Computed values

Task: estimate the r²SCAN result for La₃Mn₂N₅ (space group Immm).
Answer: E_f -1.19 eV atom⁻¹

Task: estimate the r²SCAN result for Mn₂OTi₄ (space group Fd3̄m).
Answer: E_f -0.92 eV atom⁻¹

Task: estimate the r²SCAN result for a (112̄)-oriented surface of GePdSc₂ (space group P2₁/m).
Answer: surface energy per unit area 1.21 J/m²

Q: What does r²SCAN+rVV10 give for CoScVS4 (space group Cm)?
A: The crystallographic density D_x is 3.88 g/cc, the formation energy ΔE_cp relative to the most competing phases is 94 meV/atom and the E_coh is 5.08 eV atom⁻¹.

Q: What does r²SCAN give for ZrTiN2 (space group P4/mmm)?
A: The volume is 10.9 Å3/atom.

Q: What does r²SCAN+rVV10 give for P₅Ti₂V₃ (space group R3̄m)?
A: The volume is 14.7 Å3/atom.

Task: estimate the HSE06 result for alpha-germanium telluride (space group R3m).
Answer: calculated E_g 0.69 eV
Experiment gives it an optical gap of 0.8 eV (crystalline, approximate absorption edge, probably Burstein-shifted above the true gap).

Q: What does r²SCAN give for AgCCu (space group R3)?
A: The E_f is 0.09 eV atom⁻¹.

Task: estimate the r²SCAN result for Sr2Lu2O5 (space group P21/m).
Answer: volume 14.8 Å3/atom

Task: estimate the PBEsol+DMFT at 600 K result for Li₇Nb₁₂O₂₄ (space group P1̄).
Answer: proportion of states on the magnetic ions at the poorer edge of the DMFT band gap, defined as 0 if the gap is absent or set by a broad band 0.00 %

Task: estimate the HSE06 result for Be₃CaO₄ (space group Ama2).
Answer: net magnetization 0.00 Bohr magnetons per atom

Task: estimate the r²SCAN result for AlMo₃N₅ (space group Cmcm).
Answer: volume 10.1 Å3/atom